DFT results

- Ge4N4SO [Cm, #8]: DFT-PBE cell volume per atom 15.0 Å^3/atom